DFT results

| crystal | system | functional | remark | result |
|---|---|---|---|---|
| amorphous InGaZnO4 generated with a cooling rate of 270 K/ps | O atom (neighbours Ga at 1.84 Å (which has 4 O), Ga at 1.90 Å (5 O), In at 2.13 Å (4 O); 3.03 Å from the defect) at interstitial H (charge -1; as H on metal; nearest metals In at 1.7 Å, Zn at 3.0 Å, Ga at 3.2 Å, Zn at 3.4 Å and Zn at 3.5 Å) | r2SCAN ΔSCF | not checked against measurements; a learned potential made the glass; usually not the lowest form at this charge; without the cell's charged background, about 0.2 eV higher per unit of positive charge | O 1s chemical shift in binding energy, referenced to the average of all O sites in the defect-free film -0.44 eV |
| dehydrated amorphous SiO2 with strained, exposed Si sites and 1.4 free OH/nm² | O atom (bonded to S, and to Si of the surface) of intact adsorbed MeSO3H, coverage 0.69 per nm² | PBEsol ΔSCF on r2SCAN+rVV10 geometries | not checked against measurements; one small patch, and a learned potential made the glass; the surface is metastable, as it has a lower form; at best metastable, as a reacted form is lower | O 1s BE shift (ref. S-bonded O in MeSO3H gas) 1.22 eV |